{"compound": "orthorhombic Hf3ZrCN3", "space_group": "Pmm2, No. 25", "method": "HSE06", "remark": "doubtful: it includes the strain energy of another functional's geometry", "formation enthalpy [eV per atom]": -1.65}
{"compound": "trigonal KIrTe2", "space_group": "P-3m1, No. 164", "method": "SevenNet-l3i5 (machine-learned potential)", "formation enthalpy [eV per atom]": -0.54}
{"compound": "tetragonal BeCuAgSnTe4", "space_group": "I-4, No. 82", "method": "HSE06", "formation enthalpy [eV per atom]": -0.28}
{"compound": "monoclinic Ca3AlGaAs4", "space_group": "C2, No. 5", "method": "r2SCAN", "formation enthalpy [eV per atom]": -1.09}